Computed values

According to DFT-LDA, a neutral chromium interstitial ($\mathrm{Cr_{i}}$) in CrCdO$_6$I [P312] (supercell size: 27 atoms) (remark: not the ground state) has a total spin magnetic moment of the cell of 9 Bohr magnetons and a largest on-site spin moment of 2.712 Bohr magnetons.